{"compound": "reaction 1/2 [Cu(Me-amd)]2(g) + 3 Al(CH3)3(g) → CuAl2(s) + Al(Me-amd)(CH3)2(g) + 7 CH3(g)", "system": "Me-amd: N,N'-dimethylacetamidinate", "method": "r2SCAN+rVV10//rev-vdW-DF2", "remark": "this method missed its lab check, putting depositions too far uphill", "ΔE_el for the reaction [eV]": 8.64, "Gibbs free energy of reaction at 200 °C and 1 bar partial pressure of each gas [eV]": 5.20, "Gibbs free energy of reaction at 300 °C and 1 bar partial pressure of each gas [eV]": 4.60, "Gibbs free energy of reaction at 400 °C and 1 bar partial pressure of each gas [eV]": 4.00}
{"compound": "reaction Rh(CH2CHCH2)3(g) + 18 HCOOH(g) → Rh(s) + 27 CO(g) + 33/2 H2(g) + 9 H2O(g)", "method": "optB88-vdW//rev-vdW-DF2", "remark": "this method missed its lab check, putting depositions too far uphill", "ΔE_el for the reaction [eV]": 26.39, "Gibbs free energy of reaction at 200 °C and 1 bar partial pressure of each gas [eV]": -0.88, "Gibbs free energy of reaction at 300 °C and 1 bar partial pressure of each gas [eV]": -5.56, "Gibbs free energy of reaction at 400 °C and 1 bar partial pressure of each gas [eV]": -10.25}
{"compound": "reaction Rh(CH2CHCHCH2)Cp(g) → Rh(s) + 25/4 C(s) + 11/4 CH4(g)", "method": "rev-vdW-DF2", "remark": "this method missed its lab check, putting depositions too far uphill", "ΔE_el for the reaction [eV]": -4.74, "Gibbs free energy of reaction at 200 °C and 1 bar partial pressure of each gas [eV]": -5.70, "Gibbs free energy of reaction at 300 °C and 1 bar partial pressure of each gas [eV]": -5.88, "Gibbs free energy of reaction at 400 °C and 1 bar partial pressure of each gas [eV]": -6.05}
{"compound": "reaction Mo((CH3)3CN)2(N(CH3)2)2(g) + 4 SiH3Cl(g) → MoSi2(s) + (CH3)3CNH2(g) + CH3C(CH2)CH3(g) + 2 CH3NCH2(g) + 2 SiCl2(g) + 5 H2(g) + NH3(g)", "method": "rev-vdW-DF2", "remark": "this method missed its lab check, putting depositions too far uphill", "ΔE_el for the reaction [eV]": 2.40, "Gibbs free energy of reaction at 200 °C and 1 bar partial pressure of each gas [eV]": -2.41, "Gibbs free energy of reaction at 300 °C and 1 bar partial pressure of each gas [eV]": -3.34, "Gibbs free energy of reaction at 400 °C and 1 bar partial pressure of each gas [eV]": -4.28}